We ran r²SCAN on Ra2AuTl (space group No. 38) and found that its formation energy is -0.48 eV/atom.

We ran HSE06 on BaB2Se4 (space group Cccm) and found that its calculated energy gap is 2.60 eV.

We ran r2SCAN+rVV10 on Nb2CAs MAX phase (space group No. 194) and found that its formation energy is -0.78 eV/atom.

We ran HSE06+D3 on Te2ICl (space group No. 12) and found that its formation energy is -0.23 eV/atom.